First-principles data

We ran r2SCAN meta-GGA on hole self-trapping in ordered Mg0.75Zn0.25O (space group Pm-3m) and found that its E_trap is 0.10 eV, its energy level above the valence band maximum is 1.09 eV and its energy cost of the lattice distortion is 0.99 eV.
When migration of the Zr_{Sn}–v_{Sn} pair in rutile tin dioxide (charge state -4) is calculated with HSE06 hybrid DFT, the ΔEm for 3D migration is 3.45 eV and the maximum saddle-point energy of jumps in which the solute moves is 3.45 eV.
We ran r²SCAN+rVV10 on BaYAgSe3 (space group Cmcm) and found that its ΔEf is -1.82 eV/atom.
We ran r2SCAN meta-GGA on a dilute Cu solute in MnCo2Ga4 (space group P4/mmm) (remark: it replaces Co; with a chemical potential of -0.31 eV for the replaced atom) and found that its dissolution energy from the elemental solute is -0.38 eV.
We ran r2SCAN meta-GGA on Zr4Ta2C5 (space group C2/m) and found that its V/N is 13.4 Å³/atom.
We ran r²SCAN+rVV10 on the (101) SrPd2Bi2 surface (space group P4/nmm) (PdBi-terminated, with PdBi and Sr beneath) and found that its scalar surface stress ½ Tr f (positive if tensile) is 1.4 N/m.
We ran r2SCAN meta-GGA on the (11-20) Cu3MgFe2O8 surface (space group R-3m) (terminated by a half layer of Cu2O4, with CuMgFe2O4 beneath) and found that its scalar surface stress ½ Tr f (positive if tensile) is 0.9 N/m.
When KIn2TaCl8 (space group P-1) is calculated with r²SCAN+rVV10, the ΔEf is -1.54 eV/atom.
When the (001) ordered Cd0.5Zn0.5Se surface (space group Pnma) (Se-terminated, with Cd beneath) is calculated with r²SCAN+rVV10, the scalar surface stress ½ Tr f (positive if tensile) is -0.4 N/m.
When Cu2WTe4 (space group P-42m) is calculated with r²SCAN+rVV10, the theoretical min. direct gap (incl. SOC) is 0.87 eV.
We ran r²SCAN+rVV10 with HSE06 band edges on the point defect H_{i} in CsTmS2 (space group R-3m) (remark: 4f levels left out) and found that its ε(+1/-1) − Ev is 1.99 eV and its Ec − ε(+1/-1) is 1.01 eV.
We ran HSE06 hybrid DFT on the point defect v_{Zr} in orthorhombic strontium zirconate (space group Pnma) and found that its ε(+4/+3) − Ev is 1.17 eV, its Ec − ε(+4/+3) is 4.14 eV, its ε(0/-4) − Ev is 1.72 eV and its Ec − ε(0/-4) is 3.59 eV.
We ran r²SCAN+rVV10 on BeGaI3 (space group Ama2) and found that its NN Be–I separation is 2.35 Å and its NN Ga–I separation is 3.14 Å.
When the point defect v_{Ge} in kesterite Ag2ZnGeS4 is calculated with r²SCAN with HSE06 band edges (remark: further charges may be stable), the ε(-1/-2) − Ev is 1.51 eV and the Ec − ε(-1/-2) is 0.65 eV.
When ordered ZnTe0.25Se0.75 (space group R3m) is calculated with r²SCAN+rVV10, the NN Zn–Se separation is 2.43 Å and the NN Zn–Te separation is 2.56 Å.
We ran r²SCAN+rVV10 on the (20-3) surface of SnC2O4 (space group C2/c) (ending in O over C) and found that its work function is 3.98 eV.
We ran r²SCAN+U on the (10-1) surface of Ca2CoWO6 (space group P21/c) (ending in O over O) and found that its offset of occupied surface levels above the VB edge is 0.23 eV and its scalar surface stress ½ Tr f (positive if tensile) is 0.2 N/m.
We ran r²SCAN+U on a randomly mixed alloy of CaV0.25Sn0.75O3 (space group Pnma) and found that its ⟨dNN(V–O)⟩ is 1.97 Å and its ⟨dNN(Sn–O)⟩ is 2.06 Å.
We ran r2SCAN meta-GGA on a dilute Si solute in PrRhIn5 (space group P4/mmm) (remark: it replaces In; with a chemical potential of -0.39 eV for the replaced atom) and found that its dissolution energy from the elemental solute is 0.28 eV.
We ran r2SCAN meta-GGA on the (103) surface of Cu2BeSnSe4 (space group I-4) (ending in Se over Be and, on the other side, ending in Sn over Se) and found that its avg. surface energy γs is 0.55 J m-2 and its average of the principal surface stresses (mean of both faces, tension positive) is 0.7 N/m.
We ran r²SCAN+rVV10 with HSE06 band edges on O on N's site in Ba2GaGeN (space group P21/m) and found that its ε(+1/0) − Ev is 0.37 eV and its Ec − ε(+1/0) is 0.01 eV.
When BaZn (space group R-3m) is calculated with r²SCAN+rVV10, the ΔEf is -0.18 eV/atom.
When the point defect K_{Ba} in BaZn(CO3)F2 (space group P6_3/m) is calculated with r²SCAN with HSE06 band edges (remark: further charges may be stable), the ε(0/-1) − Ev is 1.39 eV and the Ec − ε(0/-1) is 5.75 eV.
We ran r²SCAN+rVV10 with HSE06 band edges on the point defect N_{Se} in Cd2ZnSe2S (space group Cmc2_1) (in the growth that favours it most) (remark: further charges may be stable) and found that its formation energy (charge +1, Fermi level at VBM) is 4.20 eV, its formation energy (charge 0, Fermi level at VBM) is 3.42 eV and its formation energy (charge -1, Fermi level at VBM) is 3.69 eV.